DFT results

SrPd2GaAl (I-4m2); PBEsol; volume: 19.7 Å³ per atom
TiRuAl2 (F-43m), +1.5% biaxial strain in the (111) plane; GW (G0W0@HSE06); theoretical smallest direct gap: 0.588 eV